DFT results

| Crystal | Theory | Remark | Nearest Mo neighbor distance at the minimum-energy binding site [Å] | z$_{ad}$ − z$_{top}$(clean) at the lowest-energy site [Å] | q$_{Bader}$ at the most stable adsorption site [e] | Hirshfeld spin moment (absolute value) of the adsorbed atom at its global-minimum adsorption site [Bohr magnetons] |
|---|---|---|---|---|---|---|
| a single Ru adatom on Mo(110) with Ga in a quarter of its top layer | r2SCAN+rVV10 | the added element's arrangement is assumed | 2.37 | 1.46 | -0.60 | 0.00 |